When a free-standing (110) slab of polar orthorhombic (Pca21) HfO2 with 8 cation layers (polar axis along c, 5 H2O adsorbed on each surface per 36 Å² cell) is calculated with r2SCAN+rVV10 (remark: not checked against measurements; some molecules are loosely bound and turn easily; sensitive to the arrangement of H), the mean cation Bader charge in cation layer 7 (counted from the face with the higher vacuum level) is 2.66 e and the mean cation Bader charge in cation layer 8 (counted from the face with the higher vacuum level) is 2.68 e.
We ran r2SCAN+rVV10 on an unsupported 16-cation-layer Hf0.5Zr0.5O2 (110) slab cleaved from the monoclinic P21/c phase (bare, with alternating planes of hafnium and zirconium) (remark: not checked against measurements) and found that its mean cation Bader charge in cation layer 7 (counted from the face with the higher vacuum level) is 2.66 e, its mean cation Bader charge in cation layer 8 (counted from the face with the higher vacuum level) is 2.66 e, its mean cation Bader charge in cation layer 9 (counted from the face with the higher vacuum level) is 2.66 e, its mean cation Bader charge in cation layer 10 (counted from the face with the higher vacuum level) is 2.66 e, its mean cation Bader charge in cation layer 11 (counted from the face with the higher vacuum level) is 2.66 e and its mean cation Bader charge in cation layer 12 (counted from the face with the higher vacuum level) is 2.66 e.